{"compound": "LaYCF", "space_group": "R-3m", "system": "4 + 4 superlattice", "method": "DFT (PBEsol)", "remark": "doubtful: the k-mesh, or the interpolation on it, may be too coarse", "DOS within ~0.4 eV of EF [states/eV per atom]": 0.368}
{"compound": "Ni₄GaGeAl₂", "space_group": "No. 123", "system": "1 + 1 superlattice", "method": "DFT (LDA)", "computed bandgap [eV]": 0.0}
{"compound": "ordered Sn₀.₂₅Ge₀.₇₅S₀.₅Te₀.₂₅Se₀.₂₅", "space_group": "No. 6", "system": "1 + 1 superlattice", "method": "rev-vdW-DF2", "direction-averaged hole mass mh (harmonic mean) [m_0]": 0.565}
{"compound": "ordered ThNBr₀.₅Cl₀.₅", "space_group": "No. 11", "system": "2 + 2 superlattice", "method": "PET-MAD-S 1.6 (machine-learned potential)", "heat of formation [eV atom⁻¹]": -2.4}
{"compound": "molybdenum ditelluride (MoTe₂)", "system": "isolated sheet", "method": "DFT (LDA)", "electron affinity [eV]": 3.9}
{"compound": "TaNbN2", "space_group": "P-3m1", "method": "PBE+SOC", "DOS within ~0.4 eV of EF [states/eV per atom]": 0.188}
{"compound": "ordered NbAs₀.₅P₀.₅", "space_group": "No. 44", "method": "DFT (PBE)", "DOS within ~0.4 eV of EF [states/eV per atom]": 0.300}
{"compound": "Hf2N2IBr", "system": "sheet, two layers, turned 180°, I over N", "method": "HSE06@PBE", "computed bandgap [eV]": 1.5}